First-principles data

[r2SCAN meta-GGA] Hf2Ni2AlAs (I-42d), +2% uniaxial strain along [001], other dimensions held: strain energy = 5.023 meV atom⁻¹, uniaxial stress (tension positive) = 4.702 GPa
[r2SCAN meta-GGA] CaMnRuGe₂ (I4̄m2), parallel spins: calculated electronic band gap = 0.00 eV